Calculated properties

Formula; Symmetry; Case; Theory; CBM depth below vacuum [eV]
(001) ordered Cd0.5Zn0.5Te surface; P-4m2; outermost layer a half-occupied layer of Zn, subsurface Te, from the bulk band edges; hybrid DFT (HSE06); 3.65
Sr4RhO6; R-3c; (02-21) surface, ending in O (out of Sr2O2) over Sr2Rh, from the bulk band edges; hybrid DFT (HSE06); 2.83
(20-3) PtSi3P2 surface; P1; outermost layer SiP, subsurface PtSi2P, from the bulk band edges; hybrid DFT (HSE06); 4.32
tetragonal SrZrO3; I4/mcm; (001) surface, ending in SrO over ZrO2, from the bulk band edges; hybrid DFT (HSE06); -0.17
Ti2Pt2GaSb; I-42d; (101) surface, ending in Pt over TiSb, Pt and TiGa, from the bulk band edges; DFT (r2SCAN); 3.74
(101) BeCdSi2As4 surface; I-4; outermost layer Cd, subsurface As, from the bulk band edges; DFT (r2SCAN); 3.52
Ca4BiSbO; I4mm; (110) surface, ending in half a plane of Ca over Ca2BiSbO, from the bulk band edges; hybrid DFT (HSE06); 1.23
LaZr2F11; Ibam; (100) surface, ending in 2 F over ZrF, from the bulk band edges; hybrid DFT (HSE06); 3.22
(001) BaGe2P2 surface; P4_2mc; outermost layer a half-occupied layer of Ba, subsurface 2 Ge, from the bulk band edges; hybrid DFT (HSE06); 2.88
(100) KAsOF4 surface; P2_1/c; outermost layer K, subsurface F, from the bulk band edges; DFT (r2SCAN); 2.80
(010) sodium orthostannate surface; P-1; outermost layer O, subsurface O and 2 Na, from the bulk band edges; hybrid DFT (HSE06); 3.53
(100) Ba4Si2Te5Se3 surface; P1; outermost layer a half-occupied layer of Se, subsurface Ba2SiTe2 and TeSe, from the bulk band edges; r2SCAN+rVV10; 3.51